DFT results

At the HSE06 level, Ca₃PdAl₃Ge₂ (No. 189) (remark: doubtful: it includes the strain energy of another functional's geometry) shows a formation energy of -0.68 eV per atom.
According to PBEsol, TaCu5 (P4/mmm) has a formation energy of 0.06 eV per atom.
According to HSE06, Al₄P₂BiAs (No. 82) has a formation energy of -0.48 eV per atom.
At the HSE06 level, Mo₂Ge₃ (No. 12) (remark: doubtful: it includes the strain energy of another functional's geometry) shows a formation energy of 0.09 eV per atom.